DFT results

Hf2Zr7Rh2 (space group C2/m); DFT (r2SCAN); magnetisation: 0.003 T; spin polarisation at Fermi level: 1 %
NaZn₂HP₂O₈ (space group P-1); DFT (r2SCAN); elastic constant (C11): 98.2 GPa; elastic constant (C12): 30.6 GPa; elastic constant (C13): 30.6 GPa; elastic constant (C22): 75.0 GPa; elastic constant (C23): 30.4 GPa; elastic constant (C33): 64.8 GPa
Hf-Cr-Co compound HfCrCo (space group Imma); DFT (r2SCAN); formation energy: -0.11 eV per atom
Na2Li2P2S6 (space group C2/m); DFT (r2SCAN); electron density of states mass: 0.65 m_e; effective density of conduction states at 300 K: 1.3e+19 per cm³; distance to the next conduction band: 0.92 eV; hole mass: 1.7 m_e; hole density of states mass: 2.1 m_e; effective density of valence states at 300 K: 7.9e+19 per cm³
Zr4PdCu3 (space group Cm); DFT (r2SCAN); field gradient Vzz (Pd): 10.5 ×10²¹ V/m²; field gradient's asymmetry (Pd): 0.10; quadrupole coupling size (Pd): 167 MHz; highest NQR line (Pd): 50.0 MHz
MgZr₂Ge₂ (magnesium zirconium germanide) (space group P4/mbm); DFT (r2SCAN); quadrupole coupling size (Zr): 30.2 MHz; highest NQR line (Zr): 8.26 MHz; field gradient Vzz (Ge): -6.40 ×10²¹ V/m²; field gradient's asymmetry (Ge): 0.56; quadrupole coupling size (Ge): 30.3 MHz; highest NQR line (Ge): 4.93 MHz
Hf2(CN2)N2 (space group P-3m1); r2SCAN+SOC; valence spin splitting: 0.00 meV; valence spin splitting coefficient α: 0.00 eV Å; conduction spin splitting: 0.00 meV; conduction spin splitting coefficient α: 0.00 eV Å
Au₂La₆ON (space group P2₁/c); r2SCAN+rVV10; mean Bader basin volume (La): 24.8 Å³; mean Bader basin volume (Au): 37.2 Å³; mean Bader basin volume (O): 13.9 Å³; mean Bader basin volume (N): 15.3 Å³
BiCd₂O₆As (space group Cmc2₁); r2SCAN+SOC; valence spin splitting: 13 meV; valence spin splitting coefficient α: 0.15 eV Å; conduction spin splitting: 0.00 meV; conduction spin splitting coefficient α: 0.09 eV Å
LaNb₄O₆ (lanthanum niobium oxide) (space group P4/mmm); DFT (r2SCAN) (remark: metallic, and in good metals electrons carry most of the heat); bulk over shear modulus: 1.89; longitudinal sound speed: 7.17 km/s; transverse sound speed: 3.99 km/s; mean sound speed: 4.44 km/s; Debye temperature: 567 K; minimum lattice thermal conductivity: 1.5 W/(m K)
PdBaAsO₆ (space group P312); DFT (r2SCAN); permittivity at 633 nm (ε1): 4.5; permittivity at 633 nm (ε2): 0.48
CsAgBr₂ (cesium silver bromide) (space group P4/nmm); r2SCAN+rVV10; computed band gap: 2.43 eV